Computed values

## Si(001)-(2×1):H surface (termination intact outside the sites involved), band of the twist of SiH2 bonded to Cl and Ge (one mode per cell) at the reacting site after the step SiH2Cl2(g) → SiH2Cl* + Cl* (at neighbouring atoms of two dimers in one row (bare Ge and bare Ge)), cell area 2.4 nm²
DFT-PBEsol results
remark: not checked against measurements; the product may have lower forms; rough, from few k-points
infrared intensity (per cell, summed over both in-plane directions): 4.3 km/mol